Calculated properties

## SiH2I2* → SiHI2* + H* on Co/Si-terminated CoSi(100) with 1.9 Cp/nm² preadsorbed, lateral cell area: 1.56 nm²
rev-vdW-DF2 results
remark: this method missed its lab check on clean surfaces' barriers
Ea of the reverse step, with the products adsorbed apart as the reference: 0.44 eV
transition-state energy referenced to the vapour-phase reactant: -2.09 eV